the reaction Al(CH3)3* + RhCl(CO)2* → Al(CH3)3Cl* + Rh(CO)2* on Rh(111); harmonic transition-state theory on rev-vdW-DF2 (remark: this method missed its lab check on barriers; a pose with a barely broken bond is lower; only an estimate, as no saddle converged); log10 of the backward rate constant in s⁻¹ (300 °C, per site at unit coverages) 13.1
β-Si3N4, manganese replacing silicon, charge -2, spin 5/2, about Cs symmetry, nucleus: Si with 4 N at 1.65 to 1.76 Å, 3.13 Å from the atom with the most spin, mean of 2 alike; DD-PBE0 on HSE06 geometries (remark: the isotropic part lacks core polarization); isotropic ²⁹Si hyperfine coupling a -3.64 MHz; axial ²⁹Si hyperfine coupling b (A∥ = a + 2b) -0.48 MHz
Ni-Al compound Ni5Al3 (Cmmm), oxygen displaced off-center from the aluminum lattice site, the 2b Al site, with the a axis shorter than b; r²SCAN; relaxation volume (192-site supercell) -1.5 Å³; distance from the defect atom to the nearest Al atom 1.80 Å; displacement of the O defect atom from the center of its site 1.11 Å; Bader charge of the O defect atom -1.31 e
wurtzite GaN with B on 8.33% of the cation sites, (0001) film at +3% biaxial strain, one quasi-random Ga44B4N48 cell, single domain; r2SCAN+rVV10; clamped-ion piezoelectric constant e33 -0.75 C/m²; internal-strain part of the piezoelectric constant e33 1.84 C/m²; clamped-ion elastic constant C33 444 GPa
reaction CCO* → CO* + C* on Ir(111) precovered with 3.9 CO per nm², 1.03 nm² cell; rev-vdW-DF2 (remark: not checked against measurements); reaction energy (each species adsorbed separately) -0.51 eV
InAs:Mg (F-43m, N_Mg = 6.6×10²⁰ cm⁻³, 3.7% of In sites), periodic array of neutral dopants, at the undoped r2SCAN+rVV10 lattice, no spin-orbit coupling; HSE06 on r2SCAN geometries (remark: not checked against measurements); Fermi level below the valence band edge 0.208 eV; Fermi level below the conduction band edge 0.652 eV
amorphous oxide with a metal composition of In:Ga:Zn = 3:1:1, Zn atom (bonded to 4 O; 3.62 Å from the defect) at an O vacancy (charge +2; the missing O was bonded to 3 In and 1 Ga; nearest metals Ga at 2.1 Å, In at 2.5 Å, In at 2.5 Å, In at 2.7 Å and In at 3.3 Å); r²SCAN (remark: not checked against measurements; a learned potential made the glass; without the cell's charged background, about 0.2 eV higher per unit of positive charge; with the core hole its sign may differ); initial-state Zn 1s binding-energy shift (relative to its element's mean in the defect-free film) 0.12 eV; initial-state Zn 1s binding-energy shift (relative to the same atom without the defect) 0.24 eV
zinc-blende InP (F-43m), Ir on In's site; DD-RSH-CAM (remark: spin-orbit coupling matters here, and is left out; less sure for a partly filled d or f shell); transition level above valence band (+2/+1) 0.31 eV; transition level below conduction band (+2/+1) 1.14 eV; transition level above valence band (+1/0) 0.76 eV; transition level below conduction band (+1/0) 0.69 eV; transition level above valence band (0/-1) 1.13 eV; transition level below conduction band (0/-1) 0.32 eV
amorphous oxide with a metal composition of In:Ga:Zn = 2:1:2, Zn atom (bonded to 3 O and 1 H; to 4 O without the defect; 1.94 Å from the defect) at an O vacancy holding one H (charge +1; as H on metal; the missing O was bonded to 1 In, 1 Ga and 1 Zn; nearest metals Ga at 1.8 Å, Zn at 1.9 Å, In at 2.2 Å, In at 3.5 Å and Ga at 3.5 Å); LAK on r2SCAN geometries (remark: such values missed their lab check; a learned potential made the glass); quadrupole coupling C_Q of ⁶⁷Zn 33.3 MHz
Br atom loss on electron ionization of gaseous CoOBr2 leaving a rearranged CoOBr⁺ cation and 2 free electrons; ωB97M-V//ωB97X-D3(BJ) (remark: not checked against measurements; unsure, as CCSD(T) disagrees); thermochemical threshold energy at 0 K 10.98 eV
non-crystalline InGaZnO4, Zn atom (bonded to 4 O; 3.97 Å from the defect) at an O vacancy (charge +2; the missing O was bonded to 2 In and 1 Zn; nearest metals In at 2.2 Å, Ga at 2.4 Å, Zn at 2.7 Å, Ga at 3.0 Å and In at 3.0 Å); HSE06 on r2SCAN geometries (remark: such values missed their lab check; a learned potential made the glass); quadrupole coupling C_Q of ⁶⁷Zn 25.9 MHz
t-ZrO2 (101) slab in vacuum (P42/nmc, 5 cation layers), indexed on a 3.6 × 3.6 × 5.2 Å cell, with 3 HCl taken up on each face per 45 Å² cell; r2SCAN+rVV10 (remark: not checked against measurements); surface stress along the cell's 7.19 Å edge (positive if tensile) -1.01 N/m; surface stress perpendicular to the cell's 7.19 Å edge (positive if tensile) 1.12 N/m; magnitude of the shear surface stress along the cell's 7.19 Å edge 0.34 N/m
GaP (gallium phosphide) (F-43m), intrinsic-type stacking fault on the (111) plane, under 3% compressive strain along the plane's normal, counting the work against that constant stress; r²SCAN (remark: not checked against measurements); fault energy 70.5 mJ/m²
glassy Zr2Al2O7, reaction Al-O + NH3 → Al-NH2 + H-O of one molecule with one Al-O bond, at one 1.79 Å bond picked for a low product, with the attacked Al bonded to 4 O, and the leaving O to 2 Al and 1 Zr at angles of 112° and 135° to the bond, in the product; r2SCAN+rVV10 (remark: a learned potential made the glass; other bonds change too; the attacked bond doesn't fully break); distance from the attacked Al to the leaving O 2.00 Å; distance from the attacked Al to the molecule's N 1.93 Å; distance from the molecule's N to the transferred H 2.73 Å; distance from the leaving O to the transferred H 0.98 Å
HfZrO4 (hafnium zirconium oxide) (Pc), oxygen divacancy, polar orthorhombic phase, Hf and Zr in alternate (001) planes, charge -1, spin 1/2, on the O site with 2 Hf and 2 Zr at a mean 2.19 Å and the O site with 2 Hf and 2 Zr at a mean 2.19 Å, about C1 symmetry, nucleus: Zr with 6 O at 2.07 to 2.24 Å, 3.4 Å from the atom with the most spin; HSE (remark: hardly checked against measurements for such a metal; this charge is never the stable one; much of the isotropic part may be the PAW potential's error; the isotropic part is numerically unsure by about 3 MHz; the orbital term is left out, and may be large; the isotropic part lacks core polarization); isotropic ⁹¹Zr hyperfine coupling a 14.6 MHz
otherwise H-covered Si(001)-(2×1) with SB steps (rebonded), reaction BH3(g) → BH2* + H* (dissociative adsorption) at two neighbouring rebonded atoms at a step's foot (bare Ge and bare Ge), 4.73 nm² cell; r2SCAN+rVV10 (remark: not checked against measurements); reaction energy (from the separated reactants to the product) -1.89 eV
La-Cu-Sn compound LaCu2Sn2 (P4/nmm), r2SCAN structure; r²SCAN; mean Fermi velocity 6.99 ×10⁵ m/s
rutile TiO2/HfO2 (100) superlattice, 3 and 3 cation planes in turn, stress-free, space group P2, the ideal rutile cell's axes; GGA-PBEsol (remark: not checked against measurements; the cell is polar, so this may be a frozen ferroelectric's response; undoped rutile TiO2 comes out much too soft); ionic polarization from formal charges 21.6 μC/cm²
W_Ga+H near the a-SiO2/a-InGaZnO4 interface (model 2), 2.5 Å into the amorphous InGaZnO4 from interface 1; HSE (remark: one site in one model; one charge is only metastable; the glass itself may hold the carrier; the passivant doesn't stay bonded at the defect; includes a wider rearrangement of the stack; its depth differs with its charge; this method missed its lab check); transition level above valence band of amorphous InGaZnO4 (+1/0) 3.43 eV
4H-SiC, hydrogen at an interstitial site neighboring hydrogen at an interstitial site, net spin 1 μB at charge -1 and 0 μB at charge -2; r²SCAN (remark: one charge is never the lowest (negative U); the pair isn't bound at some charges; such values missed their lab check); relaxation energy (charge -1, from the geometry of charge -2) 0.45 eV; Huang Rhys factor (charge -1, from the geometry of charge -2) 6.8; effective phonon energy (charge -1, along the -1/-2 configuration coordinate) 59 meV; relaxation energy (charge -2, from the geometry of charge -1) 0.66 eV; Huang Rhys factor (charge -2, from the geometry of charge -1) 8.8; effective phonon energy (charge -2, along the -1/-2 configuration coordinate) 71 meV
Si-substituted wurtzite Al0.75Sc0.25N (cation-site fraction 6.25%) with compensating cation vacancies (cation-site fraction 2.08%), (0001) film at +1% biaxial strain, one quasi-random Al32Sc12Si3N48 cell; DFT-LDA (remark: not checked against measurements); lattice constant a 3.226 Å; lattice constant c 4.881 Å
aqueous-phase ligand exchange [Ni(H2O)6]²⁺ + NO3⁻ → [Ni(NO3)(H2O)5]⁺ + H2O, ligand, in any protonation state: nitrate; r2SCAN-D4/SMD//B3LYP-D4 with 12 explicit outer waters (remark: the same calculation in ωB97M-V/SMD missed its lab check; the method's mean absolute error on like measurements is 1.9 log units); log10 of the binding constant at 25 °C 2.0
Ru (P63/mmc), self-supporting film (orientation (10-10), thickness 1.17 nm), 10 atomic layers, both faces Ru-terminated and cut 0.78 Å above the next layer, with 8.7 O atoms/nm² adsorbed in an ordered layer on the top face; RPBE on rescaled r2SCAN geometries (remark: functionals differ widely on its moments); density of states at the Fermi level (per atom of the conductor) 1.05 states/(eV atom)
Pd2B (palladium boride) (Pnnm), r2SCAN structure, axes c < a < b; GGA-PBEsol; product ρλ of resistivity and mean free path (constant mean free path, along a) 12.9 ×10⁻¹⁶ Ω m²; product ρλ of resistivity and mean free path (constant mean free path, along b) 7.62 ×10⁻¹⁶ Ω m²; product ρλ of resistivity and mean free path (constant mean free path, along c) 22.6 ×10⁻¹⁶ Ω m²; product ρλ of resistivity and mean free path (constant mean free path, from the conductivity's mean over directions) 11.9 ×10⁻¹⁶ Ω m²
non-crystalline Ga2O3, interstitial H (charge 0; as unbonded H; nearest metals Ga at 2.4 Å, Ga at 2.4 Å, Ga at 2.5 Å, Ga at 2.7 Å and Ga at 3.0 Å); r²SCAN (remark: not checked against measurements; a learned potential made the glass; this form is never the stable one in HSE06); standard deviation of the whole ESR pattern from In, Ga and H hyperfine splittings 23.7 mT; standard deviation of the whole ESR pattern from In, Ga and H hyperfine splittings (without the nucleus that adds most) 3.7 mT; participation ratio of the spin (as a share of a cell of about 180 atoms) 0.017
gas-phase reaction Hf(NEt2)(OMe)3 → Hf(NHEt)(OMe)3 + C2H4; ωB97M(2)//PBE0-D3(BJ) (remark: not checked against measurements); reaction enthalpy at 298 K 80.4 kJ/mol
wurtzite Al0.75Sc0.25N with La on 8.33% of the cation sites, (0001) film at -3% biaxial strain, one quasi-random Al32Sc12La4N48 cell, lowest unconstrained path found for polarization reversal in 48 formula units; DFT-LDA (remark: not checked against measurements); switching barrier 60.2 meV per formula unit
aqueous [RhCl4(H2O)2]⁻, octahedral, singlet; B3LYP-D4/C-PCM with no outer waters; shortest bond length from Rh to Cl 2.333 Å; longest bond length from Rh to Cl 2.385 Å; bond length from Rh to water 2.139 Å
substitutional lithium on an ruthenium site in a-Ru50Ta50, mean over sites; r²SCAN (remark: this method missed its lab check; a learned potential made the glass; only 1 site gave a value; sites were chosen for an easy hop of the host's atom); activation energy of the vacancy hop relative to Ru's own (barrier difference less binding) -0.60 eV
amorphous Si2N2O terminated with 1.7 NH2, 3.4 OH and 3.4 NH groups per nm², etch step (*NH)(*O)SiF2 + H2O(g) → (*NH)SiF2(OH) + *OH (H2O breaking the Si-O back bond; once the site has reacted with 1 HF), at the Si that starts bonded to F at 1.58, F at 1.60, O at 1.62 and N at 1.68 Å, whose 1.62 Å bond breaks, 1.18 nm² cell; rev-vdW-DF2//r2SCAN+rVV10 (remark: r2SCAN+rVV10 missed its lab check on barriers; a higher saddle may lie on the way; its edge-sharing tetrahedra may be unusually reactive; one patch of a glass that a learned potential made; one site of one small amorphous model; the surface is metastable, as it has a lower form); activation barrier (from the adsorbed state) 1.52 eV; transition-state energy (relative to the separated reactants) 1.05 eV; reverse barrier 0.97 eV
CH3O adsorbed on Al/Ni-terminated NiAl(110), 0.94 nm² cell; rev-vdW-DF2 (remark: not checked against measurements; the surface itself rearranges); mean formation energy per adsorbate (8.5 per nm², against CH4(g), H2O(g) and H2(g)) 0.25 eV; mean formation energy per adsorbate (9.6 per nm², against CH4(g), H2O(g) and H2(g)) 0.33 eV
TiCl4 adsorbed on GaAs(110), with one OH on each top Ga and one H on each top As, coverage 0.74 per nm², reacted: split into TiOCl3 (with O from the surface, unbound) and Cl (on Ga), 1 Ti-Cl bond opened; RPBE-D3//r2SCAN+rVV10 (remark: not checked against measurements; the surface is metastable, as it has a lower form; other products may be lower); reactive adsorption energy from the gas (negative if exothermic) -1.81 eV